Simulation summary

According to r2SCAN+rVV10, TlO(OH) in Cmc21, #36 (species: H2O) has an energy released on H2O uptake of 0.72 eV per molecule and a H2O uptake by weight in the first reaction step of 7.6 %.
At the DFT-r2SCAN level, W3Ge in P4/nmm, #129 (species: H2O O2) shows an energy released on H2O uptake of 0.66 eV per molecule, a H2O uptake by weight in the first reaction step of 17.3 %, an energy released on O2 uptake of 6.31 eV per molecule and an O2 uptake by weight in the first reaction step of 15.4 %.